rock-salt PbSe (Fm-3m), Si on Se's site by r2SCAN+rVV10 (remark: this charge state isn't settled) -> r_min(Si–Se), charge state q = +4 2.40 Å, distance of the Si atom from the lattice site, charge +4 2.53 Å, r_min(Si–Pb), charge state q = -2 2.83 Å, distance of the Si atom from the lattice site, charge -2 0.00 Å